crystal & space group & system & theory & result \\
\hline
CsRhTe2 & R-3m & - & GW (G0W0 from HSE06) & theoretical bandgap energy 1.70 eV \\
cadmium germanium nitride (CdGeN2) & I-42d & -0.8% (001) biaxial strain & r²SCAN & a-axis length 4.893 angstrom; unit cell dimension c 8.740 angstrom; mass per unit volume 6.763 g/cm^3; mean nearest-neighbour (NN) spacing 1.964 angstrom; minimum first-shell distance around N 1.864 angstrom; distance from N to its farthest first-shell neighbor 1.864 angstrom \\
Y2Rh3Si & R-3m & - & LDA & enthalpy of formation -1.00 eV/atom \\
Ag2Ni2SbSn & P4mm & - & LDA & average volume per atom 16.2 Å³ per atom \\